r2SCAN+rVV10 run on low-k organosilicate glass (SiCOH) with a 2:3 CH3:Si ratio (Si₂₇C₁₈O₄₅H₅₄ supercell), one HF molecule, in the limiting constriction of one cell, whose centre lies 1.94 Å from the nearest atom of the undistorted network, shortest contact 2.08 Å for H···O (remark: the glass is a bond-switching model; one of the path's saddles is unconfirmed, so the barrier may be too low; a lower path may be missing) finished: length of the hop over the barrier = 2.5 Å, largest net move of an atom of the glass in the hop over the barrier = 0.6 Å, barrier of that single hop from its shallower side (at coarser settings) = 0.20 eV, barrier of that single hop from its deeper side (at coarser settings) = 0.25 eV
r2SCAN+rVV10 run on amorphous sp²-bonded BN, one He atom, at one cell's bottleneck, in a ring of 8 B and 8 N atoms, centred 2.03 Å from the nearest atom of the undisturbed glass, closest contact He to B 2.17 Å (remark: the glass is a bond-switching model) finished: length of the hop over the barrier = 6.0 Å, largest net move of an atom of the glass in the hop over the barrier = 0.1 Å, barrier of that single hop from its shallower side (at coarser settings) = 0.21 eV, barrier of that single hop from its deeper side (at coarser settings) = 0.42 eV
r2SCAN+rVV10 run on BPSG oxide with atomic ratios B/Si = 3/14 and P/Si = 2/14 (simulation cell Si₂₈B₆P₄O₇₅), one H2O molecule, bottleneck ring of one model cell (5 Si, 1 B, 1 P, 7 O), center-to-nearest-atom distance 2.12 Å in the undisturbed glass, minimum contact distance 1.91 Å (H···O) (remark: the glass is a bond-switching model; a lower path may be missing) finished: length of the hop over the barrier = 4.3 Å, largest net move of an atom of the glass in the hop over the barrier = 0.3 Å, barrier of that single hop from its shallower side (at coarser settings) = 0.41 eV, barrier of that single hop from its deeper side (at coarser settings) = 0.43 eV
r2SCAN+rVV10 run on TiO₂ in the amorphous state, one Ne atom, one amorphous cell, at its Ti5O5 ring bottleneck, nearest atom 1.64 Å from the center in the gas-free matrix, minimum penetrant–matrix distance Ne–O 2.23 Å (remark: a learned potential made the glass) finished: length of the hop over the barrier = 4.9 Å, largest net move of an atom of the glass in the hop over the barrier = 0.2 Å, barrier of that single hop from its shallower side (at coarser settings) = 1.13 eV, barrier of that single hop from its deeper side (at coarser settings) = 1.61 eV
r2SCAN+rVV10 run on amorphous carbon-doped silicon oxide (SiCOH) with a methyl/Si molar ratio of one third (represented by Si₃₀C₁₀O₅₅H₃₀), one Ne atom, at the bottleneck of one cell, in a ring of 9 Si and 9 O atoms, centered 2.15 Å from the nearest atom of the unperturbed glass, shortest contact Ne–H 2.27 Å (remark: the glass is a bond-switching model) finished: length of the hop over the barrier = 5.1 Å, largest net move of an atom of the glass in the hop over the barrier = 0.2 Å, barrier of that single hop from its shallower side (at coarser settings) = 0.13 eV, barrier of that single hop from its deeper side (at coarser settings) = 0.14 eV
r2SCAN+rVV10 run on amorphous SiO2 of low density, one Ne atom, at one cell's bottleneck, centred 3.08 Å from the nearest atom of the undisturbed glass, closest contact Ne to O 3.08 Å (remark: the glass is a bond-switching model; the barrier is only a lower bound for its path; a lower path may be missing; the top is approximate, as no saddle converged) finished: length of the hop over the barrier = 1.3 Å, largest net move of an atom of the glass in the hop over the barrier = 0.0 Å, barrier of that single hop from its shallower side (at coarser settings) = 0.00 eV, barrier of that single hop from its deeper side (at coarser settings) = 0.01 eV
r2SCAN+rVV10 run on amorphous HfAl2O5, one He atom, at one cell's bottleneck, in a ring of 4 Al, 2 Hf and 6 O atoms, centred 1.55 Å from the nearest atom of the undisturbed glass, closest contact He to O 2.06 Å (remark: a learned potential made the glass) finished: length of the hop over the barrier = 3.7 Å, largest net move of an atom of the glass in the hop over the barrier = 0.5 Å, barrier of that single hop from its shallower side (at coarser settings) = 0.41 eV, barrier of that single hop from its deeper side (at coarser settings) = 0.58 eV
r2SCAN+rVV10 run on Si₄O₅N₂ in the amorphous state, one Ar atom, at the bottleneck of one simulation cell, within a ring of 7 Si, 3 N and 4 O, centered 2.15 Å from the nearest atom of the unperturbed glass, shortest contact Ar···O 2.57 Å (remark: a learned potential made the glass) finished: length of the hop over the barrier = 6.8 Å, largest net move of an atom of the glass in the hop over the barrier = 0.2 Å, barrier of that single hop from its shallower side (at coarser settings) = 0.95 eV, barrier of that single hop from its deeper side (at coarser settings) = 1.36 eV
r2SCAN+rVV10 run on amorphous SiO₂ network averaging 1/6 OH group per Si atom (model stoichiometry Si₃₆O₇₅H₆), one CO2 molecule, in the limiting constriction of one cell, whose centre lies 2.14 Å from the nearest atom of the undistorted network, shortest contact 1.83 Å for O···H (remark: the glass is a bond-switching model; a lower path may be missing) finished: length of the hop over the barrier = 3.4 Å, largest net move of an atom of the glass in the hop over the barrier = 2.4 Å, barrier of that single hop from its shallower side (at coarser settings) = 0.37 eV, barrier of that single hop from its deeper side (at coarser settings) = 0.47 eV
r2SCAN+rVV10 run on hydrogenated a-Si containing 10 atomic percent hydrogen (represented by H₁₂Si₁₀₈), one Ne atom, migration bottleneck of one amorphous cell, 8 Si in the ring, nearest atom of the unperturbed glass 2.29 Å from the centre, shortest contact Ne···Si = 2.47 Å (remark: a learned potential made the glass) finished: length of the hop over the barrier = 6.1 Å, largest net move of an atom of the glass in the hop over the barrier = 0.3 Å, barrier of that single hop from its shallower side (at coarser settings) = 0.58 eV, barrier of that single hop from its deeper side (at coarser settings) = 1.56 eV
r2SCAN+rVV10 run on hydrogenated amorphous carbon (a-C:H) with 36% H (modelled as C96H54), one NH3 molecule, at one cell's bottleneck, in a ring of 27 C atoms, centred 1.45 Å from the nearest atom of the undisturbed glass, closest contact H to H 1.68 Å (remark: the glass is a bond-switching model; for the intact gas, which may also react with the glass) finished: length of the hop over the barrier = 8.4 Å, largest net move of an atom of the glass in the hop over the barrier = 0.2 Å, barrier of that single hop from its shallower side (at coarser settings) = 1.56 eV, barrier of that single hop from its deeper side (at coarser settings) = 1.65 eV
r2SCAN+rVV10 run on amorphous Si₄₆N₃₂C₂₆H₂₈ (SiCN:H, [H] = 21 at.%), one NH3 molecule, bottleneck of a single cell, ring of 9 Si + 4 C + 5 N, center 1.39 Å from nearest unperturbed host atom, min. contact H–H 1.69 Å (remark: the glass is a bond-switching model; for the intact gas, which may also react with the glass) finished: length of the hop over the barrier = 5.2 Å, largest net move of an atom of the glass in the hop over the barrier = 0.8 Å, barrier of that single hop from its shallower side (at coarser settings) = 1.56 eV, barrier of that single hop from its deeper side (at coarser settings) = 2.31 eV
r2SCAN+rVV10 run on amorphous Ta2O5, one Ar atom, at one cell's bottleneck, in a ring of 5 Ta and 5 O atoms, centred 0.56 Å from the nearest atom of the undisturbed glass, closest contact Ar to O 2.55 Å (remark: a learned potential made the glass; bonds of the glass change) finished: length of the hop over the barrier = 2.7 Å, largest net move of an atom of the glass in the hop over the barrier = 1.0 Å, barrier of that single hop from its shallower side (at coarser settings) = 0.37 eV, barrier of that single hop from its deeper side (at coarser settings) = 0.85 eV
r2SCAN+rVV10 run on Si₄₀C₄₄H₆₀ model of a-SiC:H at 42 at% H, one NO molecule, in the limiting constriction of one cell, whose centre lies 1.61 Å from the nearest atom of the undistorted network, shortest contact 1.92 Å for N···H (remark: the glass is a bond-switching model; the search can miss sites where the gas takes an electron or reacts; for the intact gas, which may also react with the glass) finished: length of the hop over the barrier = 4.1 Å, largest net move of an atom of the glass in the hop over the barrier = 0.2 Å, barrier of that single hop from its shallower side (at coarser settings) = 0.38 eV, barrier of that single hop from its deeper side (at coarser settings) = 0.61 eV
r2SCAN+rVV10 run on amorphous SiOCN with 11 at.% H (Si₄₀O₄₀N₁₈C₁₀H₁₄ model), one N2 molecule, at the bottleneck of one cell, ring of 7 Si, 2 N and 5 O atoms, centered 1.76 Å from the nearest atom of the unperturbed glass, shortest contact N–O 2.38 Å (remark: the glass is a bond-switching model; for the intact gas, which may also react with the glass) finished: length of the hop over the barrier = 8.7 Å, largest net move of an atom of the glass in the hop over the barrier = 0.2 Å, barrier of that single hop from its shallower side (at coarser settings) = 2.41 eV, barrier of that single hop from its deeper side (at coarser settings) = 2.41 eV
r2SCAN+rVV10 run on amorphous HfO2, one H2 molecule, at one cell's bottleneck, in a ring of 4 Hf and 4 O atoms, centred 1.28 Å from the nearest atom of the undisturbed glass, closest contact H to O 1.48 Å (remark: a learned potential made the glass; bonds of the glass change; for the intact gas, which may also react with the glass) finished: length of the hop over the barrier = 4.4 Å, largest net move of an atom of the glass in the hop over the barrier = 0.2 Å, barrier of that single hop from its shallower side (at coarser settings) = 1.72 eV, barrier of that single hop from its deeper side (at coarser settings) = 2.16 eV
r2SCAN+rVV10 run on amorphous GeS2, one H2 molecule, at one cell's bottleneck, centred 2.27 Å from the nearest atom of the undisturbed glass, closest contact H to S 2.56 Å (remark: a learned potential made the glass; the top is approximate, as no saddle converged) finished: length of the hop over the barrier = 5.8 Å, largest net move of an atom of the glass in the hop over the barrier = 0.2 Å, barrier of that single hop from its shallower side (at coarser settings) = 0.18 eV, barrier of that single hop from its deeper side (at coarser settings) = 0.34 eV
r2SCAN+rVV10 run on amorphous SiBCN with 8 at.% H (Si₂₈B₂₄N₅₄C₈H₁₀ model), one Kr atom, at the diffusion bottleneck of one supercell, ring containing 5 Si, 4 B, 1 C and 8 N, centred 1.68 Å from the nearest atom of the undistorted network, closest approach Kr···H 1.94 Å (remark: the glass is a bond-switching model) finished: length of the hop over the barrier = 3.7 Å, largest net move of an atom of the glass in the hop over the barrier = 1.1 Å, barrier of that single hop from its shallower side (at coarser settings) = 0.15 eV, barrier of that single hop from its deeper side (at coarser settings) = 1.41 eV
r2SCAN+rVV10 run on 7 at.% F-doped silica glass (SiOF) modeled as Si₃₆F₈O₆₈, one Cl2 molecule, one amorphous cell, at its Si11O11 ring bottleneck, nearest atom 2.14 Å from the center in the gas-free matrix, minimum penetrant–matrix distance Cl–O 2.73 Å (remark: the glass is a bond-switching model) finished: length of the hop over the barrier = 3.7 Å, largest net move of an atom of the glass in the hop over the barrier = 0.7 Å, barrier of that single hop from its shallower side (at coarser settings) = 0.14 eV, barrier of that single hop from its deeper side (at coarser settings) = 0.93 eV
r2SCAN+rVV10 run on Si₃₂C₁₆O₄₈H₃₂ supercell representing OSG (SiCOH) with one CH₂ bridge per three oxygen bridges, one Cl2 molecule, at the limiting constriction of one cell, ringed by 8 Si, 1 C and 7 O atoms, centre 1.9 Å from the nearest atom of the unperturbed matrix, nearest contact Cl–H at 2.37 Å (remark: the glass is a bond-switching model; for the intact gas, which may also react with the glass; one of the path's saddles is unconfirmed, so the barrier may be too low) finished: length of the hop over the barrier = 2.5 Å, largest net move of an atom of the glass in the hop over the barrier = 1.0 Å, barrier of that single hop from its shallower side (at coarser settings) = 0.01 eV, barrier of that single hop from its deeper side (at coarser settings) = 0.98 eV
r2SCAN+rVV10 run on Si₄₄N₆₂H₂₆ model of a-SiN:H with 20% hydrogen content, one Ar atom, at the bottleneck of one cell, in a ring of 8 Si and 8 N atoms, centered 1.36 Å from the nearest atom of the unperturbed glass, shortest contact Ar–H 2.22 Å (remark: the glass is a bond-switching model) finished: length of the hop over the barrier = 4.6 Å, largest net move of an atom of the glass in the hop over the barrier = 0.4 Å, barrier of that single hop from its shallower side (at coarser settings) = 1.64 eV, barrier of that single hop from its deeper side (at coarser settings) = 2.44 eV
r2SCAN+rVV10 run on ZrO₂ in the amorphous state, one Ar atom, one amorphous cell, at its Zr5O5 ring bottleneck, nearest atom 0.95 Å from the center in the gas-free matrix, minimum penetrant–matrix distance Ar–O 2.41 Å (remark: a learned potential made the glass; bonds of the glass change; a lower path may be missing) finished: length of the hop over the barrier = 3.8 Å, largest net move of an atom of the glass in the hop over the barrier = 1.1 Å, barrier of that single hop from its shallower side (at coarser settings) = 0.77 eV, barrier of that single hop from its deeper side (at coarser settings) = 0.92 eV
r2SCAN+rVV10 run on Al₃O₃N in the amorphous state, one He atom, at the bottleneck of one simulation cell, within a ring of 5 Al, 1 N and 4 O, centered 1.67 Å from the nearest atom of the unperturbed glass, shortest contact He···O 1.93 Å (remark: a learned potential made the glass) finished: length of the hop over the barrier = 3.8 Å, largest net move of an atom of the glass in the hop over the barrier = 0.2 Å, barrier of that single hop from its shallower side (at coarser settings) = 0.66 eV, barrier of that single hop from its deeper side (at coarser settings) = 1.03 eV
r2SCAN+rVV10 run on MgSiO₃ in the amorphous state, one H2 molecule, at the bottleneck of one simulation cell, within a ring of 3 Mg, 3 Si and 6 O, centered 1.1 Å from the nearest atom of the unperturbed glass, shortest contact H···O 1.69 Å (remark: a learned potential made the glass; bonds of the glass change) finished: length of the hop over the barrier = 3.0 Å, largest net move of an atom of the glass in the hop over the barrier = 0.9 Å, barrier of that single hop from its shallower side (at coarser settings) = 0.01 eV, barrier of that single hop from its deeper side (at coarser settings) = 0.76 eV